Calculated properties

1. Sr2Cu2MgO2Se2 (I4/mmm): hybrid DFT (HSE06) calculated VBM–CBM gap 2.40 eV
2. ordered Ba$_{0.5}$Sr$_{0.5}$GaF$_{5}$ (C2, No. 5): DFT-LDA calculated VBM–CBM gap 5.51 eV
3. MgRb$_{2}$IBr$_{3}$ (Immm, No. 71), pressure: 6 GPa: hybrid DFT (HSE06) calculated VBM–CBM gap 4.76 eV
4. Co$_{2}$Ta$_{3}$ (I4/mmm, No. 139): r²SCAN+rVV10 calculated VBM–CBM gap 0.00 eV
5. ordered Al$_{0.25}$In$_{0.75}$N (Amm2, No. 38): hybrid DFT (HSE06) calculated VBM–CBM gap 1.46 eV
6. zinc-blende MgSe (F-43m, No. 216), -3% isotropic strain within the (001) plane: hybrid DFT (HSE06) calculated VBM–CBM gap 3.65 eV [observed: unstrained MgSe (zinc blende, F-43m): band gap 4.05 eV (300 K)]
7. Pd$_{5}$Co (P-6m2, No. 187), +1.6% isotropic strain within the (0001) plane: MVS calculated VBM–CBM gap 0.00 eV
8. Co$_{2}$CrB$_{4}$ (Immm, No. 71): hybrid DFT (HSE06) calculated VBM–CBM gap 0.00 eV